Calculated properties

compound & case & theory & remark & result \\
\hline
gallium monoarsenide (GaAs) & N$_\text{As}$-Sn$_\text{Ga}$ complex, charge 0, spin 1/2, about C3v symmetry, nucleus: N with 3 Ga at 2.03 Å and 1 Sn at 2.37 Å, part of the defect and with the most spin & HSE06 hybrid DFT & - & net p spin on the atom (in its PAW sphere) 0.120 electrons \\
cubic diindium trioxide & Ge$_\text{In}$-Mg$_\text{In}$ complex, charge +1, spin 1/2, on the In site with 6 O at a mean 2.18 Å and the In site with 6 O at a mean 2.19 Å, about C1 symmetry, nucleus: O with 1 Mg at 2.09 Å and 3 In at 2.21 to 2.23 Å, 2.53 Å from the atom with the most spin & r²SCAN on HSE06 geometries & a lower, rearranged state exists; in a test radical the isotropic part was over 25% off the all-electron value & isotropic ¹⁷O hyperfine coupling a -38.7 MHz; axial ¹⁷O hyperfine coupling b (A∥ = a + 2b) -31.1 MHz \\
hydroxyl-terminated monoclinic HfO$_{2}$ ($\bar{1}$11) (terminal OH: 2.3 nm⁻², bridging OH: 2.3 nm⁻², H$_{2}$O: 2.3 nm⁻²) & Hf atom (bonded to 4 N, and to O of the surface) of intact adsorbed Hf(NMe2)4, coverage 0.76 × 10¹⁴ cm⁻² & PBEsol ΔSCF on r²SCAN+rVV10 geometries & not checked against measurements; at best metastable, as a reacted form is lower; a bond of the surface opens; less sure for a transition metal in a compound & core-level Hf 4f7/2 binding-energy shift (relative to Hf bonded to 4 N in gaseous Hf(NMe2)4) -0.04 eV \\
gaseous AcOnBu & name: butyl acetate & CCSD(T)//ωB97X-D3(BJ) & not checked against measurements; the ion is at best metastable & adiabatic electron affinity (the anion is in loosely held pieces) -0.19 eV; anion vertical detachment energy (the anion is in loosely held pieces) 4.02 eV \\
Hf substituting for W in amorphous Ta$_{40}$W$_{35}$Si$_{25}$ & avg. over sites & RPBE on r²SCAN geometries & not checked against measurements; a learned potential made the glass; only 1 site gave a value; sites were chosen for an easy hop of the host's atom & binding energy to a neighbouring W vacancy (positive if they attract) -0.25 eV; barrier to hop into a neighbouring W vacancy 1.78 eV; activation energy of the vacancy hop relative to W's own (barrier difference less binding) -0.56 eV \\
amorphous indium gallium zinc oxide with an atomic ratio of In:Ga:Zn = 2:1:2 & O atom (bonded to 1 In and 2 Zn at 1.86 to 2.10 Å), defect-free quenched configuration #6 & r2SCAN meta-GGA & such values missed their lab check; a learned potential made the glass & quadrupole coupling C_Q of ¹⁷O 3.35 MHz; field-gradient asymmetry η 0.13 \\
amorphous indium gallium zinc oxide with an atomic ratio of In:Ga:Zn = 5:1:6 & Ga atom (bonded to 4 O; 3.93 Å from the defect) at an O vacancy with one H 3.3 Å away (charge -1; as H on metal; the missing O was bonded to 2 In and 2 Zn; the metals nearest to the vacant site are In at 1.6 Å, Zn at 1.8 Å, Zn at 2.0 Å, Zn at 2.3 Å and Zn at 3.6 Å) & HSE06 on r²SCAN geometries & such values missed their lab check; a learned potential made the glass; it may ionize in a larger cell; metals trap two of the electrons, and in HSE06 such forms are almost never as stable as charge +1 & quadrupole coupling C_Q of ⁷¹Ga -17.8 MHz \\
inward migration of sulfur at the Al/Rh-terminated (110) surface of RhAl & θ = 1.3 S atoms nm⁻², penetration from the preferred surface site to the preferred site 2.15–4.3 Å deep & r²SCAN+rVV10 on rescaled rev-vdW-DF2 geometries & not checked against measurements; the saddle leads to a state with a displaced host atom & overall barrier (without zero-point energy) 6.92 eV \\
anatase TiO2 with 1 Y for Ti and 1 V for Ti in 16 formula units & lowest arrangement found, stress-free, space group P1, the ideal anatase cell's axes a ≤ b & PBEsol on r²SCAN+rVV10 geometries & not checked against measurements & mean Born effective charge of Ti along a 6.24 e; mean Born effective charge of Ti along b 6.32 e; mean Born effective charge of Ti along c 5.57 e; mean Born effective charge of V along a 5.75 e; mean Born effective charge of V along b 6.79 e; mean Born effective charge of V along c 6.14 e \\
interstitial oxygen in amorphous indium zinc oxide (In:Zn = 1:3) & site hosting a peroxo group at defect charge 0, one O having Zn neighbors at 1.98 and 2.00 Å, its partner Zn at 1.99 Å and In at 2.14 Å & DD-PBE0 & a learned potential made the glass; not checked against measurements, and a related check on crystals missed; a single hole may be bound too weakly; one site in one model; includes a lasting rearrangement of the glass & transition level below conduction band (0/-1) 0.32 eV; transition level below conduction band (-1/-2) 1.39 eV; transition level above valence band (0/-1) 2.53 eV; transition level above valence band (-1/-2) 1.46 eV \\
bare cubic TaN(100), distorted & surface Ta atom (bonded to 5 N, and to O of the adsorbate; 0.5 Å below the adsorbate-free surface's top heavy atom) beside reacted SOCl2 (split into OS (on Ta) and 2 × Cl (on Ta)), coverage 0.65 per nm² & r²SCAN+rVV10 & the thin slab distorts; the surface is metastable, as it has a lower form; other products may be lower & shortest bond length Ta-N 2.18 Å; longest bond length Ta-N 2.34 Å; bond length Ta-O (to the adsorbate) 1.95 Å \\
N at the Σ19 (116)[1-10] symmetric tilt grain boundary in bcc W & one solute atom per 0.62 nm² & r2SCAN meta-GGA & only its sign was checked against measurements; the host has moments that may be an artifact & Rice-Wang change in the work of separation per solute atom (negative if embrittling) (solute at its most stable site on either fracture surface) -1.10 eV; change in the work of separation per area (solute at its most stable site on either fracture surface) -0.28 J/m² \\